{"formula": "MnNbVO6", "sg": "P21/m", "xc": "r2SCAN+U shifted to the HSE06 gap", "index of refraction along a at a wavelength of 589 nm": 2.35, "n (E ∥ b, λ = 589 nm)": 2.36, "index of refraction at 589 nm for light polarized perpendicular to the ab-plane": 2.62}
{"formula": "rhombohedral Ca4Au2Ge", "sg": "R-3m", "xc": "DFT (r2SCAN)", "electronic density of states N(E_F) with SO coupling [per eV per atom]": 0.33}
{"formula": "monoclinic Zr2Pd2P3", "sg": "C2/m", "xc": "DFT (r2SCAN)", "remark": "metallic, and in good metals electrons carry most of the heat", "B/G ratio": 2.14, "longitudinal acoustic velocity [km s⁻¹]": 5.85, "S-wave velocity V_S [km s⁻¹]": 3.14, "mean acoustic wave velocity [km s⁻¹]": 3.51, "Debye temperature [K]": 408, "lower limit of lattice thermal conductivity [W/(m·K)]": 1.0}
{"formula": "tetragonal Ca5AuZn2", "sg": "I4/mcm", "xc": "DFT (r2SCAN)", "shear modulus G [GPa]": 13.1, "tensile modulus [GPa]": 34.8, "Poisson ratio": 0.33, "theoretical density [g cm⁻³]": 3.85, "hydrostatic bulk modulus [GPa]": 33.9, "A^U": 0.62}
{"formula": "tetragonal SrAu6Ge2", "sg": "P4/mmm", "xc": "DFT (r2SCAN)", "imaginary part of the interband dielectric function at 0.5 eV": 38, "imaginary part of the interband dielectric function at 0.75 eV": 42, "imaginary part of the interband dielectric function at 1 eV": 31, "imaginary part of the interband dielectric function at 1.25 eV": 30, "imaginary part of the interband dielectric function at 1.5 eV": 23, "imaginary part of the interband dielectric function at 2 eV": 19}
{"formula": "triclinic C9H10ClNO5S", "sg": "P-1", "xc": "r2SCAN+rVV10", "hole effective mass along a direction 9° from [110] [m_0]": 4.8, "hole effective mass along a direction 26° from [1−10] [m_0]": 6.3}
{"formula": "monoclinic In4BiTe2", "sg": "C2/m", "xc": "r2SCAN+rVV10", "mean net atomic charge of In from Bader analysis [e]": 0.45, "mean net atomic charge of Bi from Bader analysis [e]": -0.43, "mean net atomic charge of Te from Bader analysis [e]": -0.68}
{"formula": "hexagonal Sc4C2BiP", "sg": "P-6m2", "xc": "DFT (r2SCAN)", "remark": "metallic, and in good metals electrons carry most of the heat", "B/G ratio": 1.76, "longitudinal acoustic velocity [km s⁻¹]": 5.76, "S-wave velocity V_S [km s⁻¹]": 3.28, "mean acoustic wave velocity [km s⁻¹]": 3.64, "Debye temperature [K]": 418, "lower limit of lattice thermal conductivity [W/(m·K)]": 1.0}
{"formula": "Pt2NiSn", "sg": "P4/mmm", "xc": "DFT (r2SCAN)", "bulk modulus K [GPa]": 206}
{"formula": "monoclinic Am4NiCu3", "sg": "Pm", "xc": "DFT (r2SCAN)", "heat of formation [eV atom⁻¹]": -0.10}
{"formula": "tetragonal Ca2NiIrN2", "sg": "P4_2/mnm", "xc": "DFT (r2SCAN)", "width of the energy range where the principal components of Re ε differ in sign [eV]": 0.22, "average interband contribution to Im(ε) in the 800–2500 nm range": 15}
{"formula": "tetragonal Hf4VSn3", "sg": "I4/mcm", "xc": "r2SCAN+SOC", "magnetocrystalline anisotropy K [MJ/m³]": 0.81, "magnetocrystalline energy [meV per magnetic atom]": 0.84}
{"formula": "monoclinic Hf2ON2", "sg": "C2/c", "xc": "DFT (r2SCAN)", "per-atom electron population of the occupied Hf(5d) states": 1.9, "VBM-referenced center of mass of the occupied Hf 5d partial DOS [eV]": -3.29, "per-atom electron population of the occupied O(2p) states": 5.0, "VBM-referenced center of mass of the occupied O 2p partial DOS [eV]": -3.93, "per-atom electron population of the occupied N(2p) states": 4.2, "VBM-referenced center of mass of the occupied N 2p partial DOS [eV]": -2.08}
{"formula": "monoclinic Ba2MgIn3", "sg": "Cm", "xc": "DFT (r2SCAN)", "Drude plasma energy ħΩ_p [eV]": 2.61, "v_F,rms [×10⁵ m/s]": 4.33, "ρλ [×10⁻¹⁶ Ω m²]": 32.6, "smallest intraband plasma frequency [eV]": 2.28, "largest principal plasma frequency [eV]": 3.02, "product of resistivity and electron mean free path along the most favourable axis [×10⁻¹⁶ Ω m²]": 24.7}
{"formula": "rhombohedral BaNb2O3(AsO4)2", "sg": "R-3m", "xc": "DFT (r2SCAN)", "per-atom electron population of the occupied Ba(5p) states": 6.0, "VBM-referenced center of mass of the occupied Ba 5p partial DOS [eV]": -10.26, "per-atom electron population of the occupied Nb(4d) states": 2.5, "VBM-referenced center of mass of the occupied Nb 4d partial DOS [eV]": -3.93, "per-atom electron population of the occupied As(4s) states": 0.5, "VBM-referenced center of mass of the occupied As 4s partial DOS [eV]": -8.49}
{"formula": "monoclinic MgMn6O12", "sg": "Cc", "xc": "r2SCAN+U", "average atomic basin volume of magnesium from Bader analysis [Å^3]": 4.7, "average atomic basin volume of manganese from Bader analysis [Å^3]": 7.2, "average atomic basin volume of oxygen from Bader analysis [Å^3]": 12.4}
{"formula": "trigonal CsBiCdCl6", "sg": "P312", "xc": "r2SCAN+rVV10", "energy offset between the first and second valence bands [eV]": 0.43}
{"formula": "trigonal BaSn(SO4)2", "sg": "P-3", "xc": "DFT (r2SCAN)", "electron DOS effective mass [m_0]": 6.0, "300 K effective density of conduction-band states N_C [cm^-3]": 3.7e+20, "energy separation between the two lowest conduction bands [eV]": 0.56, "hole effective mass m_p* [m_0]": 5.5, "density of states effective mass of holes [m_0]": 7.6, "valence band effective density of states N_v at 300 K [cm^-3]": 5.2e+20}
{"formula": "tetragonal Y2CuIn8", "sg": "P4/mmm", "xc": "DFT (r2SCAN)", "resistivity × MFP, worst axis [×10⁻¹⁶ Ω m²]": 20.8}
{"formula": "Y2CoIr4Si3", "sg": "P-4m2", "xc": "DFT (r2SCAN)", "elastic constant C11 [GPa]": 275, "elastic constant C12 [GPa]": 151, "elastic constant C13 [GPa]": 147, "elastic constant C33 [GPa]": 279, "elastic constant C44 [GPa]": 70.2, "elastic constant C66 [GPa]": 92.2}
{"formula": "tetragonal Cs2CuAuCl6", "sg": "I4/mmm", "xc": "r2SCAN+rVV10", "NN Cu–Cl separation [Å]": 2.17, "NN Au–Cl separation [Å]": 2.36, "NN Cs–Cl separation [Å]": 3.59}
{"formula": "orthorhombic CaLaRhGa", "sg": "Amm2", "xc": "DFT (r2SCAN)", "per-atom electron population of the occupied La(5d) states": 2.3, "barycentre of the filled part of the La 5d band referenced to the Fermi energy [eV]": -1.98, "per-atom electron population of the occupied La(4f) states": 0.2, "barycentre of the filled part of the La 4f band referenced to the Fermi energy [eV]": -1.69, "per-atom electron population of the occupied Rh(4d) states": 8.4, "barycentre of the filled part of the Rh 4d band referenced to the Fermi energy [eV]": -2.40}
{"formula": "rhombohedral CoRh2TiO6", "sg": "R3", "xc": "r2SCAN+U", "elastic constant C11 [GPa]": 325, "elastic constant C12 [GPa]": 174, "elastic constant C13 [GPa]": 185, "elastic constant C33 [GPa]": 275, "elastic constant C44 [GPa]": 97.3, "elastic constant C14 [GPa]": -17.3}
{"formula": "hexagonal ZrNiP", "sg": "P-6m2", "xc": "DFT (r2SCAN)", "calculated bandgap [eV]": 0.00}
{"formula": "tetragonal Y5AuZn2", "sg": "I4/mcm", "xc": "DFT (r2SCAN)", "unscreened free-electron (Drude) plasma energy [eV]": 1.95, "lowest of the three principal unscreened plasma energies [eV]": 1.50, "lowest plasmon energy [eV]": 12.78, "plasmonic FOM (−Re ε/Im ε) at 633 nm": 0.74, "solar absorptance of an opaque sample [%]": 38, "VLT (10 nm film) [%]": 38}
{"formula": "triclinic C8H11Cl2NPtSe", "sg": "P-1", "xc": "r2SCAN+rVV10", "electron DOS effective mass [m_0]": 3.7, "300 K effective density of conduction-band states N_C [cm^-3]": 1.8e+20, "energy separation between the two lowest conduction bands [eV]": 0.16, "density of states effective mass of holes [m_0]": 17, "valence band effective density of states N_v at 300 K [cm^-3]": 1.7e+21, "energy offset between the first and second valence bands [eV]": 0.21}
{"formula": "monoclinic MgTi14O25", "sg": "C2/c", "xc": "r2SCAN+U", "NN Ti–O separation [Å]": 1.81, "NN Mg–O separation [Å]": 2.01}
{"formula": "tetragonal Ca4PdZn", "sg": "P4/mmm", "xc": "DFT (r2SCAN)", "main component V_zz of the EFG tensor at Pd [×10²¹ V/m²]": 0.19, "quadrupole asymmetry parameter for palladium": 0.00, "Pd NQCC (absolute value) [MHz]": 3.04, "frequency of the uppermost Pd NQR line [MHz]": 0.913, "main component V_zz of the EFG tensor at Zn [×10²¹ V/m²]": 0.71, "quadrupole asymmetry parameter for zinc": 0.00}
{"formula": "SrRuPF", "sg": "P4/nmm", "xc": "DFT (r2SCAN)", "Ru NQCC (absolute value) [MHz]": 57.5, "frequency of the uppermost Ru NQR line [MHz]": 17.3, "main component V_zz of the EFG tensor at P [×10²¹ V/m²]": -3.01, "quadrupole asymmetry parameter for phosphorus": 0.00, "main component V_zz of the EFG tensor at F [×10²¹ V/m²]": 1.20, "quadrupole asymmetry parameter for fluorine": 0.00}
{"formula": "hexagonal Zn2WMoN4", "sg": "P-6m2", "xc": "DFT (r2SCAN)", "NN Mo–N separation [Å]": 2.12, "NN W–N separation [Å]": 2.12, "NN Zn–N separation [Å]": 2.17}
{"formula": "Sr3Pd7Al2", "sg": "R-3m", "xc": "DFT (r2SCAN)", "per-atom electron population of the occupied Pd(4d) states": 9.5, "barycentre of the filled part of the Pd 4d band referenced to the Fermi energy [eV]": -3.07, "per-atom electron population of the occupied Al(3p) states": 2.1, "barycentre of the filled part of the Al 3p band referenced to the Fermi energy [eV]": -3.50}
{"formula": "tetragonal Ca2Pt4SnSi3", "sg": "P-4m2", "xc": "DFT (r2SCAN)", "shear modulus G [GPa]": 35.3, "tensile modulus [GPa]": 97.2, "Poisson ratio": 0.38, "theoretical density [g cm⁻³]": 9.55, "hydrostatic bulk modulus [GPa]": 128, "A^U": 1.2}